Computed values

Crystal & Space group & Case & Functional & Result \\
\hline
TiVO4 & I41md & - & GGA-PBEsol & density of states within about 0.4 eV of the Fermi level 0.333 states/eV per atom; spin polarisation near the Fermi level 79.83 %; largest spin moment on one atom 0.786 μB \\
Ag$_2$TeS$_2$Se & Cmc2$_1$ & (010)-oriented surface, 4.2 Å thick film & GGA-PBEsol & ionization energy 5.03 eV \\
InAl$_4$As$_3$Sb$_2$ & Imm2 & (100)-oriented surface, 8.4 Å thick film & mTASK & ionization energy 5.08 eV \\
Sc$_4$Ga$_3$Si & Pmm2 & neutral $\mathrm{Va_{Sc}}$ (next to 3 Ga and 4 Si), 32-atom simulation cell, with respect to the elemental phases & r²SCAN & formation energy 3.49 eV \\